{"formula": "body-centered cubic strontium", "xc": "DFT (LDA)", "electronic DOS in a window of about ±0.4 eV centered on the Fermi energy [states/eV per atom]": 1.174}
{"formula": "Ti2N2O", "sg": "Cmc21", "case": "(010) surface, 12.0 Å film", "xc": "WC", "valence band maximum below the vacuum level [eV]": 4.42}
{"formula": "orthorhombic HfSnO4", "sg": "No. 51", "xc": "DFT-r2SCAN", "unit-cell parameter a [angstrom]": 3.997, "unit-cell parameter b [angstrom]": 6.457, "cell length c [angstrom]": 9.448, "density [g/cm^3]": 4.920, "mean NN distance [angstrom]": 1.973, "avg. distance from Hf to its 5 NNs [angstrom]": 2.021}
{"formula": "BaMgGe", "case": "thin film exposing the (100) face, about 12 Å thick, with In for the outermost Mg", "xc": "DFT-PBE", "electronic DOS in a window of about ±0.2 eV centered on the Fermi energy [states/eV per atom]": 0.372}
{"formula": "hexagonal W2MoN3", "sg": "No. 187", "case": "Se-on-N substitution (next to 6 W), under +2% of biaxial strain in the (0001) plane, 1 in 12", "xc": "DFT-PBE", "remark": "doubtful: it includes the strain energy of another functional's geometry", "substitution energy E_sub [eV]": 4.33}
{"formula": "monoclinic Co4Pt2Ni", "sg": "No. 12", "case": "(1 0 0) surface, 12.7 Å film", "xc": "DFT-PBEsol", "mean NN distance [angstrom]": 2.428, "film thickness (nucleus to nucleus) [angstrom]": 11.54, "separation of the closest pair of atoms [angstrom]": 2.319}
{"formula": "orthorhombic IrCo2", "sg": "No. 71", "case": "neutral Ir monovacancy, under +4.5% of biaxial strain in the (010) plane, 24-atom cell", "xc": "DFT-r2SCAN", "electronic DOS in a window of about ±0.4 eV centered on the Fermi energy [states/eV per atom]": 1.087, "net spin magnetization integrated over the cell [μB]": 0.001, "maximum site-projected spin moment [μB]": 2.109}
{"formula": "MgSn2O3", "sg": "P21/m", "case": "(010) surface, 6.0 Å film", "xc": "DFT (LDA)", "electron affinity χ [eV]": 3.44}
{"formula": "Hf4AgZnAl2Ga4", "sg": "P-1", "xc": "PET-OMAD-S (machine-learned potential)", "bulk modulus [GPa]": 119}
{"formula": "rhombohedral AgLiCl2", "sg": "No. 166", "case": "(10-10) surface, 6.4 Å film", "xc": "HSE03", "electron affinity χ [eV]": 4.29}
{"formula": "triclinic ruthenium tetraphosphide", "case": "neutral P monovacancy (site 1 of 6), 30-atom cell", "xc": "DFT-PBEsol", "theoretical highest occupied to lowest unoccupied eigenvalue gap [eV]": 0.000}
{"formula": "rhombohedral LiGaAsI", "sg": "No. 160", "case": "(11-20) surface, 12.4 Å film", "xc": "DFT-PBE", "mean NN distance [angstrom]": 2.565, "film thickness (nucleus to nucleus) [angstrom]": 11.22, "separation of the closest pair of atoms [angstrom]": 2.378}
{"formula": "orthorhombic Cu2Al3", "sg": "No. 71", "case": "(0 0 1) surface, 13.9 Å film", "xc": "DFT-PBEsol", "theoretical energy band gap [eV]": 0.00}
{"formula": "tetragonal strontium hydride bromide", "sg": "No. 129", "xc": "WC", "hole effective mass (harmonic mean over directions) [m0]": 0.714}
{"formula": "trigonal GeBi4Te7", "sg": "No. 164", "case": "neutral Ge-on-Bi antisite (site 1 of 2), 36-atom cell, from the pure elements", "xc": "PET-OMAD-S (machine-learned potential)", "remark": "doubtful: it includes the strain energy of another functional's geometry", "E_f [eV]": 0.55}
{"formula": "monoclinic Sc3Al2N5", "sg": "No. 12", "xc": "DFT-PBEsol", "theoretical largest E_g near the Fermi energy [eV]": 0.468, "theoretical highest occupied to lowest unoccupied eigenvalue gap [eV]": 0.468}